Calculated properties

compound  case  theory  remark  result
a-Ga-Zn-O (cation ratio Ga:Zn = 1:5)  O atom (bonded to 1 Ga and 2 Zn; 3.09 Å from the defect) at an O vacancy holding two H (charge +2; as one H on metal and a hydroxyl; the missing O was bonded to 4 Zn; nearest metals Zn at 1.9 Å, Zn at 2.0 Å, Zn at 2.4 Å, Zn at 2.7 Å and Zn at 3.5 Å)  LAK on r2SCAN geometries  such values missed their lab check; a learned potential made the glass  quadrupole coupling C_Q of ¹⁷O 4.91 MHz
non-crystalline In–Ga–Zn oxide with [In]:[Ga]:[Zn] = 3:1:1  O atom (bonded to 3 In and 1 Zn; 3.97 Å from the defect) at an O vacancy holding one H (charge +1; as H on metal; the missing O was bonded to 3 In; nearest metals In at 2.0 Å, In at 2.1 Å, In at 2.3 Å, Zn at 2.8 Å and Ga at 3.3 Å)  HSE06 on r2SCAN geometries  such values missed their lab check; a learned potential made the glass; includes a lasting rearrangement of the glass  quadrupole coupling C_Q of ¹⁷O 1.62 MHz
a-In-Ga-O (cation ratio In:Ga = 2:1)  O atom (bonded to 1 In and 2 Ga; 2.96 Å from the defect) at an O vacancy (charge 0; the missing O was bonded to 1 In and 2 Ga; nearest metals Ga at 1.7 Å, Ga at 2.0 Å, In at 2.4 Å, In at 2.9 Å and Ga at 3.7 Å)  DFT-r2SCAN  such values missed their lab check; a learned potential made the glass; it may ionize in a larger cell  quadrupole coupling C_Q of ¹⁷O 5.62 MHz; field-gradient asymmetry η 0.13
amorphous In-Ga-Zn oxide (In:Ga:Zn = 1:3:2)  O atom (bonded to 1 In, 2 Ga and 1 Zn; 3.21 Å from the defect) at interstitial H (charge -1; as a hydroxyl; nearest metals Ga at 2.4 Å, Zn at 2.4 Å, In at 2.7 Å, Ga at 3.0 Å and Ga at 3.0 Å)  LAK on r2SCAN geometries  such values missed their lab check; a learned potential made the glass; metals trap two of the electrons, and in HSE06 such forms are almost never as stable as charge +1  quadrupole coupling C_Q of ¹⁷O 2.65 MHz
non-crystalline In–Ga–Zn oxide with [In]:[Ga]:[Zn] = 1:3:6  O atom (bonded to 2 In and 1 Ga; 3.10 Å from the defect) at an O vacancy holding two H (charge +2; as one H on metal and a hydroxyl; the missing O was bonded to 2 Ga and 1 Zn; nearest metals Ga at 1.8 Å, Ga at 1.9 Å, Zn at 2.6 Å, Zn at 3.2 Å and Ga at 3.4 Å)  HSE06 on r2SCAN geometries  such values missed their lab check; a learned potential made the glass  quadrupole coupling C_Q of ¹⁷O 4.06 MHz
amorphous In-Zn oxide (In:Zn = 1:2)  O atom (bonded to 1 In and 3 Zn; 3.64 Å from the defect) at an O vacancy holding one H (charge +1; as H on metal; the missing O was bonded to 1 In and 3 Zn; nearest metals Zn at 1.9 Å, Zn at 1.9 Å, In at 2.4 Å, Zn at 2.8 Å and In at 3.0 Å)  DFT-r2SCAN  such values missed their lab check; a learned potential made the glass; includes a lasting rearrangement of the glass  quadrupole coupling C_Q of ¹⁷O -1.89 MHz; field-gradient asymmetry η 0.55
amorphous In-Ga-Zn oxide (In:Ga:Zn = 1:4:1)  O atom (bonded to 1 In and 2 Ga; 3.25 Å from the defect) at an O vacancy (charge +2; the missing O was bonded to 2 In and 1 Ga; nearest metals In at 2.3 Å, Ga at 2.7 Å, In at 2.8 Å, Ga at 3.1 Å and Ga at 3.3 Å)  DFT-r2SCAN  such values missed their lab check; a learned potential made the glass  quadrupole coupling C_Q of ¹⁷O 5.20 MHz; field-gradient asymmetry η 0.36
a-In-Ga-O (cation ratio In:Ga = 1:2)  O atom (bonded to 1 In and 3 Ga; 3.17 Å from the defect) at interstitial H (charge -1; as a hydroxyl; nearest metals Ga at 2.5 Å, In at 2.7 Å, Ga at 2.8 Å, Ga at 3.0 Å and In at 3.1 Å)  LAK on r2SCAN geometries  such values missed their lab check; a learned potential made the glass; metals trap two of the electrons, and in HSE06 such forms are almost never as stable as charge +1  quadrupole coupling C_Q of ¹⁷O 2.56 MHz
amorphous In-Zn oxide (In:Zn = 1:1)  O atom (bonded to 3 In and 1 Zn; 3.20 Å from the defect) at interstitial H (charge -1; as a hydroxyl; nearest metals In at 2.6 Å, In at 2.7 Å, In at 3.2 Å, In at 3.2 Å and In at 3.4 Å)  HSE06 on r2SCAN geometries  such values missed their lab check; a learned potential made the glass; it may ionize in a larger cell; metals trap two of the electrons, and in HSE06 such forms are almost never as stable as charge +1  quadrupole coupling C_Q of ¹⁷O 1.72 MHz
amorphous In-Ga-Zn oxide (In:Ga:Zn = 1:2:1)  O atom (bonded to 3 Ga at 1.80 to 1.97 Å), defect-free, quenched sample 8  DFT-r2SCAN  such values missed their lab check; a learned potential made the glass  quadrupole coupling C_Q of ¹⁷O 5.71 MHz; field-gradient asymmetry η 0.60
amorphous In-Ga-Zn oxide (In:Ga:Zn = 1:1:4)  O atom (bonded to 2 Ga and 2 Zn; to 2 Ga and 1 Zn without the defect; 2.56 Å from the defect) at an O vacancy holding one H (charge -1; as H on metal; the missing O was bonded to 2 Ga and 2 Zn; nearest metals Zn at 1.3 Å, Ga at 1.9 Å, Ga at 2.4 Å, Zn at 2.5 Å and Zn at 2.9 Å)  LAK on r2SCAN geometries  such values missed their lab check; a learned potential made the glass; metals trap two of the electrons, and in HSE06 such forms are almost never as stable as charge +1  quadrupole coupling C_Q of ¹⁷O 3.75 MHz
amorphous In-Zn oxide (In:Zn = 1:5)  O atom (bonded to 4 Zn; 3.67 Å from the defect) at an O vacancy holding one H (charge +1; as H on metal; the missing O was bonded to 1 In and 3 Zn; nearest metals In at 2.0 Å, Zn at 2.1 Å, Zn at 2.3 Å, Zn at 3.1 Å and Zn at 3.2 Å)  DFT-r2SCAN  such values missed their lab check; a learned potential made the glass  quadrupole coupling C_Q of ¹⁷O -2.11 MHz; field-gradient asymmetry η 0.60
a-Ga-Zn-O (cation ratio Ga:Zn = 5:1)  O atom (of a hydroxyl; neighbours Ga at 1.91 Å (which has 5 O), Ga at 1.95 Å (3 O); H at 1.007 Å; 1.01 Å from the defect) at interstitial H (charge -1; as a hydroxyl; nearest metals Ga at 2.4 Å, Ga at 2.5 Å, Ga at 2.6 Å, Ga at 2.6 Å and Ga at 2.9 Å)  DFT-r2SCAN  such values missed their lab check; a learned potential made the glass; metals trap two of the electrons; includes a lasting rearrangement of the glass  quadrupole coupling C_Q of ¹⁷O 6.84 MHz; field-gradient asymmetry η 0.26
a-In-Ga-O (cation ratio In:Ga = 1:5)  O atom (bonded to 3 Ga at 1.88 to 1.90 Å) (the lower in coupling of 2 such), quenched sample no. 7, free of defects  DFT-r2SCAN  such values missed their lab check; a learned potential made the glass  quadrupole coupling C_Q of ¹⁷O 5.06 MHz; field-gradient asymmetry η 0.50
non-crystalline In–Ga–Zn oxide with [In]:[Ga]:[Zn] = 1:1:2  O atom (bonded to 2 Ga and 1 Zn; 3.70 Å from the defect) at interstitial H (charge -1; as a hydroxyl; nearest metals Ga at 2.3 Å, Zn at 2.5 Å, Ga at 2.5 Å, Ga at 2.8 Å and Zn at 3.0 Å)  DFT-r2SCAN  such values missed their lab check; a learned potential made the glass; metals trap two of the electrons, and in HSE06 such forms are almost never as stable as charge +1; includes a lasting rearrangement of the glass  quadrupole coupling C_Q of ¹⁷O 5.19 MHz; field-gradient asymmetry η 0.40
amorphous form of In2O3  O atom (bonded to 4 In; 2.91 Å from the defect) at interstitial H (charge -1; as H on metal; nearest metals In at 1.7 Å, In at 3.1 Å, In at 3.1 Å, In at 3.2 Å and In at 3.5 Å)  HSE06 on r2SCAN geometries  such values missed their lab check; a learned potential made the glass; usually not the lowest form at this charge; includes a lasting rearrangement of the glass; the sign means little, as η is near 1  quadrupole coupling C_Q of ¹⁷O -2.14 MHz
a-In-Ga-O (cation ratio In:Ga = 3:1)  O atom (bonded to 2 In and 1 Ga; 3.26 Å from the defect) at an O vacancy (charge +2; the missing O was bonded to 2 In and 1 Ga; nearest metals Ga at 2.0 Å, In at 2.5 Å, In at 3.0 Å, In at 3.2 Å and Ga at 3.4 Å)  DFT-r2SCAN  such values missed their lab check; a learned potential made the glass; includes a lasting rearrangement of the glass  quadrupole coupling C_Q of ¹⁷O 5.32 MHz; field-gradient asymmetry η 0.70
non-crystalline In–Ga–Zn oxide with [In]:[Ga]:[Zn] = 2:1:3  O atom (bonded to 3 In and 1 Zn; 4.00 Å from the defect) at interstitial H (charge +1; as a hydroxyl; nearest metals In at 2.5 Å, In at 2.6 Å, Ga at 2.6 Å, Zn at 2.7 Å and In at 2.7 Å)  LAK on r2SCAN geometries  such values missed their lab check; a learned potential made the glass  quadrupole coupling C_Q of ¹⁷O 2.20 MHz
non-crystalline In–Ga–Zn oxide with [In]:[Ga]:[Zn] = 2:1:2  O atom (bonded to 3 In and 1 Zn at 1.99 to 2.26 Å), quenched sample no. 6, free of defects  DFT-r2SCAN  such values missed their lab check; a learned potential made the glass  quadrupole coupling C_Q of ¹⁷O -2.40 MHz; field-gradient asymmetry η 0.61
amorphous Ga-Zn oxide (Ga:Zn = 2:1)  O atom (bonded to 2 Ga and 1 Zn at 1.83 to 2.02 Å), defect-free, quenched sample 7  HSE06 on r2SCAN geometries  such values missed their lab check; a learned potential made the glass  quadrupole coupling C_Q of ¹⁷O 5.17 MHz
amorphous In-Ga oxide (In:Ga = 1:1)  O atom (bonded to 3 In and 1 Ga; 3.83 Å from the defect) at interstitial H (charge -1; as a hydroxyl; nearest metals Ga at 2.6 Å, In at 2.7 Å, In at 2.9 Å, In at 2.9 Å and Ga at 2.9 Å)  DFT-r2SCAN  such values missed their lab check; a learned potential made the glass; metals trap two of the electrons, and in HSE06 such forms are almost never as stable as charge +1  quadrupole coupling C_Q of ¹⁷O -1.42 MHz; field-gradient asymmetry η 0.35
non-crystalline In–Ga–Zn oxide with [In]:[Ga]:[Zn] = 2:3:1  O atom (bonded to 2 In, 1 Ga and 1 Zn at 1.84 to 2.48 Å), quenched sample no. 7, free of defects  DFT-r2SCAN  such values missed their lab check; a learned potential made the glass  quadrupole coupling C_Q of ¹⁷O -1.99 MHz; field-gradient asymmetry η 0.73
amorphous InGaZnO4 cooled from the melt at 3 K/ps  O atom (bonded to 1 In and 2 Zn; 3.54 Å from the defect) at an O vacancy holding one H (charge -1; as H on metal; the missing O was bonded to 3 Ga; nearest metals Ga at 1.7 Å, Ga at 2.0 Å, Ga at 2.2 Å, Ga at 3.0 Å and Zn at 3.3 Å)  HSE06 on r2SCAN geometries  such values missed their lab check; a learned potential made the glass; metals trap two of the electrons, and in HSE06 such forms are almost never as stable as charge +1  quadrupole coupling C_Q of ¹⁷O 4.45 MHz
a-Ga-Zn-O (cation ratio Ga:Zn = 1:2)  O atom (bonded to 2 Ga and 1 Zn at 1.81 to 1.96 Å), quenched sample no. 3, free of defects  DFT-r2SCAN  such values missed their lab check; a learned potential made the glass  quadrupole coupling C_Q of ¹⁷O 5.78 MHz; field-gradient asymmetry η 0.25